Calculated properties

PBE0-D3(BJ)//ωB97X-D3(BJ) predicts that gaseous AlF3(NCMe) (name: (acetonitrile)trifluoroaluminium) (remark: not checked against measurements) has a vertical ionisation energy (VIE) of 12.44 eV, an adiabatic IP of 11.78 eV, an EA (adiabatic) of 1.05 eV and a vertical photodetachment energy of the anion of 2.73 eV.

ωB97M-V//ωB97X-D3(BJ) predicts that gaseous BCl2Br (name: bromodichloroborane) has a vertical ionisation energy (VIE) of 11.03 eV and an adiabatic IP of 10.79 eV.

CCSD(T)//ωB97X-D3(BJ) gives gaseous Si(nPr)F3 (name: trifluoro(propyl)silane) (remark: not checked against measurements) a vertical ionisation energy (VIE) of 11.88 eV and an adiabatic IP of 10.68 eV.

ωB97M-V//ωB97X-D3(BJ) gives gaseous SnCl3(OAc) (name: (acetato)trichlorotin) (remark: not checked against measurements) a vertical ionisation energy (VIE) of 11.48 eV, an adiabatic IE with rearrangement upon ionization of 10.26 eV, a VEA of 0.77 eV, an EA (adiabatic) of 2.25 eV and a vertical photodetachment energy of the anion of 3.70 eV.

ωB97M-V//ωB97X-D3(BJ) predicts that gaseous RuO2F (name: fluorodioxoruthenium) (remark: not checked against measurements; the double hybrid and the other functionals disagree) has a vertical ionisation energy (VIE) of 11.05 eV.

B2GP-PLYP-D3(BJ)//ωB97X-D3(BJ) predicts that gaseous TaCl5(OH2) (name: aquapentachlorotantalum) (remark: not checked against measurements) has a vertical ionisation energy (VIE) of 10.69 eV, an adiabatic IP of 9.78 eV, a VEA of 1.95 eV, an EA (adiabatic) of 2.28 eV and a vertical photodetachment energy of the anion of 2.65 eV.

ωB97M-V//ωB97X-D3(BJ) gives gaseous SnH(NH2)3 (name: triamidohydridotin) (remark: not checked against measurements) a vertical ionisation energy (VIE) of 9.17 eV and an adiabatic IP of 8.45 eV.

PBE0-D3(BJ)//ωB97X-D3(BJ) gives gaseous Ru(MeCp) (name: (methylcyclopentadienyl)ruthenium) a vertical ionisation energy (VIE) of 5.60 eV.

PBE0-D3(BJ)//ωB97X-D3(BJ) gives gaseous Mo(C6H6) (name: (benzene)molybdenum) (remark: not checked against measurements) a vertical ionisation energy (VIE) of 5.81 eV, an adiabatic IP of 5.81 eV, a VEA of 0.46 eV, an EA (adiabatic) of 0.51 eV and a vertical photodetachment energy of the anion of 0.49 eV.

ωB97M-V//ωB97X-D3(BJ) predicts that gaseous C2H5 (name: ethyl radical) (remark: not checked against measurements) has a vertical ionisation energy (VIE) of 8.41 eV.

B2GP-PLYP-D3(BJ)//ωB97X-D3(BJ) gives gaseous RhCp(chd) (name: (1,3-cyclohexadiene)(cyclopentadienyl)rhodium) (remark: not checked against measurements) a vertical ionisation energy (VIE) of 7.22 eV and an adiabatic IP of 6.74 eV.

r²SCAN-D4//ωB97X-D3(BJ) gives gaseous ReF6 (name: rhenium hexafluoride) (remark: not checked against measurements) a vertical ionisation energy (VIE) of 10.70 eV, an adiabatic IP of 10.57 eV, a VEA of 3.42 eV, an EA (adiabatic) of 3.84 eV and a vertical photodetachment energy of the anion of 4.24 eV.